Calculated properties

| crystal | space group | method | remark | result | expt. |
|---|---|---|---|---|---|
| PbO/PdS$_2$ heterobilayer | - | HSE06 with r²SCAN's spin-orbit shift | - | calculated energy gap of PdS$_2$ 2.21 eV; calculated energy gap of PbO 3.56 eV | - |
| Ti$_5$N$_2$(1 1 -1) | C2/c, No. 15 | r2SCAN meta-GGA | - | γ$_{surf}$ 2.40 J/m2 | - |
| P-3m1 PtSe2(0001) on R-3m AgInO2(01-12) | - | r²SCAN+rVV10 | - | shortest interatomic distance across the interface 2.87 Å; potential step due to the interface dipole -0.136 eV | - |
| interface of In$_{0.5}$Al$_{0.125}$Ga$_{0.375}$As with InGaP (In content 87.5%), pseudomorphic on InP(001) | - | HSE06 with spin–orbit coupling | - | conduction band offset (In$_{0.875}$Ga$_{0.125}$P relative to In$_{0.5}$Al$_{0.125}$Ga$_{0.375}$As) 0.191 eV; valence band offset (In$_{0.5}$Al$_{0.125}$Ga$_{0.375}$As relative to In$_{0.875}$Ga$_{0.125}$P) 0.330 eV; calculated energy gap of In$_{0.5}$Al$_{0.125}$Ga$_{0.375}$As 0.825 eV; calculated energy gap of In$_{0.875}$Ga$_{0.125}$P 1.35 eV | - |
| fcc Al(100) on top of cubic TiN(100), coincidence cell 2 | - | r²SCAN+rVV10 | - | W$_{sep}$ 1.34 J/m2; shortest interatomic distance across the interface 2.02 Å; Φ(Al) − Φ(TiN) 1.59 eV | - |
| rock-salt LiF(100)/tetragonal BaHfN$_2$(001) heterointerface | - | r²SCAN+rVV10 with HSE06 band edges | - | valence band offset (LiF relative to BaHfN$_2$) -5.71 eV; conduction band offset (LiF relative to BaHfN$_2$) 3.99 eV | - |
| CaMg$_5$Sb$_4$ | P-3m1, No. 164 | r2SCAN meta-GGA | - | G-modulus 22 GPa; Young modulus 57 GPa | - |
| NbZr/amorphous HfO$_2$ gate stack | - | r2SCAN meta-GGA | a learned potential made the glass; this method failed a lab check: effective work function on HfO₂ | effective gate work function φ$_m$,eff 3.67 eV | - |
| Pb(111)/Al-terminated LiAlO$_2$(101) | - | r²SCAN+rVV10 | - | interfacial distance 1.86 Å | - |
| P-3m1 SrMg2As2(0001) on R-3c FeBO3(0001) | - | r²SCAN+rVV10 | - | W$_{sep}$ 1.25 J/m2; shortest interatomic distance across the interface 1.98 Å; potential step due to the interface dipole -2.20 eV | - |
| Ag2Cr2O7 | P-1 | r²SCAN+rVV10 | - | ΔE$_f$ -1.40 eV/atom | formation enthalpy = -1218 kJ/mol (298 K) |
| F-43m SiC(110) on P-4m2 Ga2AsP(112) [zincblende (110)] | - | r²SCAN+rVV10 with HSE06 band edges | - | valence band offset (SiC relative to Ga$_2$AsP) -1.41 eV; conduction band offset (SiC relative to Ga$_2$AsP) -0.942 eV | - |
| Zn(0001) on ZrO2(−111) (baddeleyite structure) | - | r²SCAN+rVV10 | - | interfacial distance 2.26 Å | - |
| monoclinic Bi$_2$In$_4$S$_9$(001) on top of monoclinic Cu$_2$GeSe$_3$(010) | - | r²SCAN+rVV10 | - | W$_{sep}$ 0.757 J/m2; shortest interatomic distance across the interface 2.26 Å; potential step due to the interface dipole -0.426 eV | - |
| cubic GaSb(110)/ferroelectric orthorhombic HfO$_2$(110) heterointerface | - | r²SCAN+rVV10 with HSE06 band edges | - | valence band offset (GaSb relative to HfO$_2$) 4.57 eV; conduction band offset (GaSb relative to HfO$_2$) -0.857 eV | - |
| interface between Zr$_5$Si$_3$ and SiGe(110) | - | r²SCAN with HSE06 band edges | - | Φ$_{Bn}$ 0.616 eV; Φ$_{Bp}$ 0.418 eV | - |